SiC (carborundum), migration of the beryllium interstitial, 4H, q=+2 by CCSD(T) embedded in RPA+ (remark: this method missed its lab check) -> E_m in the (0 0 1) plane 2.00 eV
Y2O3, Cu migration by the interstitial mechanism, bixbyite, charge +1 by HSE06 hybrid DFT (remark: The test that the top is a first-order saddle didn't settle; this method missed its lab check) -> migration energy barrier for 3D percolation 0.79 eV